{"formula": "monoclinic P21/c Hf0.5Zr0.5O2 with 9.38% cation-site Mn doping and 4.69% of O sites vacant for charge compensation", "case": "relaxed lattice parameters and positions (zero stress), one Zr15Hf14Mn3O61 SQS, no configurational averaging", "xc": "r2SCAN+rVV10", "remark": "not checked against measurements", "smallest of the three pseudocubic lattice parameters [Å]": 5.136, "bpc (apc ≤ bpc ≤ cpc) [Å]": 5.150, "pseudocubic long-axis length [Å]": 5.299}
{"formula": "Ta(NtBu)(NEt2)3 adsorbed on Ru(0001), with a full layer of H in fcc hollows", "case": "coverage 0.63 per nm², reacted: TaC16H40N4 (with H from the surface, unbound)", "xc": "vdW-DF2", "remark": "not checked against measurements; other products may be lower", "reaction energy for chemisorption from the gas, with reaction at the surface (negative = exothermic) [eV]": -1.43}
{"formula": "gas-phase dissociation ZnEt(SiMe3)⁻ → ZnEt⁻ + SiMe3", "xc": "ωB97M-V//ωB97X-D3(BJ)", "remark": "not checked against measurements; the ion is at best metastable", "E_diss at 0 K [eV]": 1.88}
{"formula": "amorphous In-Ga-O with In:Ga = 1:5", "case": "O atom (bonded to 1 In and 2 Ga; 3.04 Å from the defect) at interstitial H (charge -1; as a hydroxyl; nearest metals Ga at 2.4 Å, Ga at 2.4 Å, In at 2.5 Å, In at 2.6 Å and Ga at 3.0 Å)", "xc": "DFT (r2SCAN)", "remark": "such values missed their lab check; a learned potential made the glass; metals trap two of the electrons, and in HSE06 such forms are almost never as stable as charge +1", "C_Q(¹⁷O) [MHz]": 6.09, "asymmetry parameter of the nuclear quadrupole interaction": 0.34}
{"formula": "adsorbed Nb(CH3)3Cl2 + adsorbed H → adsorbed Nb(CH3)2Cl2 + adsorbed CH4 on Si-terminated NbSi2(10-12)", "xc": "RPBE//rev-vdW-DF2", "barrier height from the separately adsorbed reactants [eV]": 0.71}
{"formula": "amorphous In-Ga-Zn-O (In:Ga:Zn = 2:2:1)", "case": "O atom (bonded to 3 In at 2.02 to 2.10 Å), quenched structure 4, no defects", "xc": "DFT (r2SCAN)", "remark": "such values missed their lab check; a learned potential made the glass", "C_Q(¹⁷O) [MHz]": 4.28, "asymmetry parameter of the nuclear quadrupole interaction": 0.24}
{"formula": "Co", "sg": "P63/mmc", "case": "randomly placed interstitial O atoms, 6.2 per 100 lattice sites, begun with parallel moments", "xc": "DFT (PBEsol)", "typical nearest-neighbor distance d(O–O) [Å]": 3.12, "typical interatomic distance from oxygen to the closest cobalt atom [Å]": 1.88, "typical nearest-neighbor distance d(Co–Co) [Å]": 2.37}
{"formula": "Ga2O3 in the amorphous phase", "case": "O atom (bonded to 3 Ga; 3.38 Å from the defect) at interstitial H (charge +1; as a hydroxyl; nearest metals Ga at 2.3 Å, Ga at 2.4 Å, Ga at 2.5 Å, Ga at 2.7 Å and Ga at 3.1 Å)", "xc": "DFT (r2SCAN)", "remark": "not checked against measurements; a learned potential made the glass; without the cell's charged background, about 0.2 eV higher per unit of positive charge; with the core hole its sign may differ", "initial-state O 1s core-level shift (CLS) from the mean O binding energy in the defect-free film [eV]": -0.32, "ΔEB(O 1s, initial state) with respect to the same site in the defect-free cell [eV]": 0.22}